Simulation summary

Sr$_3$ONF in Imm2 by HSE06 → heat of formation -2.16 eV per atom
monoclinic Cu$_2$GeS$_3$ in Cc by r2SCAN → magnetic moment 0.00 μ_B/atom
Pd3Cu2 in P4/mmm by r2SCAN → volume per atom 13.6 Å3/atom
Mn$_7$O$_8$ in Fm$\bar{3}$m by r²SCAN+U (remark: the magnetic order is undecided) → maximum local magnetic moment 4.25 Bohr magnetons, magnetization 0.21 T, energetic preference for ferromagnetism over the lowest-lying alternative ordering -53 meV per magnetic atom